First-principles data

compound; space group; theory; formation energy per atom [eV per atom]
BaNb2O3; I4/mmm; DFT (r2SCAN); -2.52